First-principles data

Crystal & Space group & System & Theory & Remark & Result & observed \\
\hline
MgPbSe$_{2}$ & R3m, rhombohedral & - & DFT-LDA & - & calculated minimum direct band gap 1.569 eV & - \\
InAl2N3 & Cmc21 & +2% biaxial strain in the (001) plane, other dimensions held & PET-OMat-S (machine-learned potential) & - & strain-induced change in total energy 12.23 meV atom⁻¹; ⟨σ$_{∥}$⟩ (tension positive) 7.680 GPa & - \\
ZrTaNb4N6 & C2/m & - & PET-OMat-S (machine-learned potential) & without LO-TO splitting & highest phonon wavenumber at q = 0 (without LO–TO splitting) 587 cm^-1 & - \\
magnesium dichloride (MgCl$_{2}$) & - & sheet & DFT (PBEsol) & - & E$_{vac}$ − E$_{CBM}$ 2.16 eV & - \\
GePb$_{2}$C$_{2}$ & R3m, rhombohedral & - & r2SCAN+SOC & - & N(E) within ~0.2 eV of E$_{F}$ 0.323 states/eV per atom & - \\
VSeS & P$\bar{6}$m2, hexagonal & - & PBE+D3(BJ) & - & magnetic moment 0.27 μB/atom & - \\
langasite-type Sr$_{3}$Ga$_{3}$Si$_{2}$TaO$_{14}$ & - & - & r2SCAN meta-GGA & - & VRH shear modulus G 50.71 GPa; VRH Young's modulus 131.2 GPa; elastic stiffness coefficient c$_{11}$ 158.5 GPa; elastic stiffness coefficient c$_{12}$ 68.12 GPa; elastic stiffness coefficient c$_{13}$ 75.92 GPa & - \\
Ba$_{2}$BiTaO$_{6}$ & P4/mmm, tetragonal & pressure: 4 GPa & DFT (PBE) & - & average volume per atom 15.7 Å³ per atom & - \\
As4S3Se3 & - & sheet, +2% biaxial strain in its plane & PBE+D3 & doubtful & E$_{vac}$ − E$_{VBM}$ 5.33 eV & - \\
gallium monosulfide (GaS) & - & sheet, biaxial in-plane strain ε = +2.4% & r2SCAN meta-GGA & without LO-TO splitting & highest phonon wavenumber at q = 0 (without LO–TO splitting) 357 cm^-1 & - \\
Co$_{2}$Te$_{2}$O$_{9}$ & Fdd2, orthorhombic & - & PBE+U & - & magnetic moment 0.21 μB/atom & - \\
CuAu-type NiPt & - & - & r2SCAN meta-GGA & - & magnetic moment 0.65 μB/atom & NiPt (disordered, Fm-3m): saturation moment per atom 0.25 μB (disordered, vibrating sample magnetometer) \\